{"compound": "CaRuIrSi2", "space_group": "I-4m2", "method": "PBEsol", "E_f [eV atom⁻¹]": -0.87}
{"compound": "NaMg2AlS4", "space_group": "I-42m", "method": "PBEsol", "E_f [eV atom⁻¹]": -1.31}
{"compound": "ZrSn2O6", "space_group": "P-31m", "method": "OFR2", "E_f [eV atom⁻¹]": -2.27}
{"compound": "Mo2B3", "space_group": "Imm2", "method": "r2SCAN-L", "E_f [eV atom⁻¹]": -0.35}
{"compound": "SrMg2SbBi", "space_group": "P3m1", "method": "TM", "E_f [eV atom⁻¹]": -0.66}
{"compound": "MgFeF6", "space_group": "R-3", "method": "r2SCAN", "E_f [eV atom⁻¹]": -2.78}
{"compound": "Ti3Te", "space_group": "Pm-3m", "method": "LDA", "E_f [eV atom⁻¹]": -0.37}
{"compound": "ordered Ba2Al0.5Ga0.5Te4", "space_group": "Pm", "method": "GAM", "E_f [eV atom⁻¹]": -0.89}